DFT results

- Ca2Pt4NiGe3 (P-4m2, tetragonal): LDA D(E) averaged from about 0.4 eV below to about 0.4 eV above EF 0.624 states/eV per atom
- CaAg4P2 (P42/mnm, tetragonal), neutral Ag-on-Ca antisite (Ag(Ca)), 28-atom cell: OFR2 D(E) averaged from about 0.4 eV below to about 0.4 eV above EF 0.209 states/eV per atom
- Zr4AlN2 (Cmcm, orthorhombic), substitutional P impurity at the N site (P(N)), 12.5% P: WC D(E) averaged from about 0.4 eV below to about 0.4 eV above EF 0.436 states/eV per atom
- HfPd12In3 (P4/mmm, tetragonal), substitutional Pt impurity at the Pd site (Pt(Pd)) (site 2 of 5), 1 in 24: HSE06 D(E) averaged from about 0.4 eV below to about 0.4 eV above EF 0.400 states/eV per atom
- CuZnBi (F-43m, cubic), substitutional Te impurity at the Bi site (Te(Bi)), 12.5% Te: r2SCAN D(E) averaged from about 0.4 eV below to about 0.4 eV above EF 0.287 states/eV per atom
- Ti3VC2P2 (P3m1), neutral P-on-C antisite (next to 3 Ti and 3 V), 32-atom cell: r²SCAN+D3(BJ) D(E) averaged from about 0.4 eV below to about 0.4 eV above EF 0.380 states/eV per atom
- HfZrIr4Zn2 (P4/mmm, tetragonal), substitutional Ti impurity at the Zr site (Ti(Zr)), 1 in 4: SOGGA (remark: doubtful) D(E) averaged from about 0.4 eV below to about 0.4 eV above EF 0.203 states/eV per atom
- Ti3Ru2Au (P4/mmm), neutral Au vacancy, 24-atom cell: PBEsol D(E) averaged from about 0.4 eV below to about 0.4 eV above EF 0.757 states/eV per atom
- Sc4Au3Sn (C2/m, monoclinic): r2SCAN D(E) averaged from about 0.4 eV below to about 0.4 eV above EF 0.665 states/eV per atom
- Y2RhPd (P4/mmm, tetragonal), neutral Y vacancy (V(Y)), 32-atom cell: r²SCAN+SOC D(E) averaged from about 0.4 eV below to about 0.4 eV above EF 0.514 states/eV per atom
- RuCu3Zn4 (P4/mmm, tetragonal), neutral Cu-on-Ru antisite (Cu(Ru)), 32-atom cell: HSE06 D(E) averaged from about 0.4 eV below to about 0.4 eV above EF 0.267 states/eV per atom
- Cu2InBi2Se2O4 (I4/mmm): r2SCAN D(E) averaged from about 0.4 eV below to about 0.4 eV above EF 0.233 states/eV per atom
- CaPtAs (P-6m2, hexagonal), neutral As vacancy (V(As)), 24-atom cell: PBEsol (remark: doubtful) D(E) averaged from about 0.4 eV below to about 0.4 eV above EF 0.482 states/eV per atom
- BaSr2Zn (C2/m), In substituting for Zn, 1 in 8: PBEsol D(E) averaged from about 0.4 eV below to about 0.4 eV above EF 1.000 states/eV per atom
- Sc2Rh4Cu2B (I4/mmm): HSE06 D(E) averaged from about 0.4 eV below to about 0.4 eV above EF 0.196 states/eV per atom
- SrMo2Si2C (P4/mmm, tetragonal), substitutional N impurity at the C site (N(C)), 1 in 4: PBEsol D(E) averaged from about 0.4 eV below to about 0.4 eV above EF 0.501 states/eV per atom